Co2VSiGe [Cmcm]
functional: PBEsol+SOC
net moment: 0.17 μB per atom

PdCrO4 [I4_1md]
functional: GGA-PBEsol
remark: without LO-TO splitting
top optical phonon: 700 cm⁻¹